We ran HSE06 hybrid DFT on the Al–Fe complex (Al_{Ga}–Fe_{Ga}) in wurtzite gallium mononitride (P6_3mc) (charge 0, spin 5/2, about C1 symmetry, nucleus: Ga with 4 N at 1.94 to 1.95 Å, 3.2 Å from the atom with the most spin, mean of 2 alike) (remark: the isotropic part lacks core polarization) and found that its principal ⁶⁹Ga hyperfine value (smallest in size) is 5.08 MHz, its principal ⁶⁹Ga hyperfine value (middle in size) is 5.87 MHz and its principal ⁶⁹Ga hyperfine value (largest in size) is 8.30 MHz.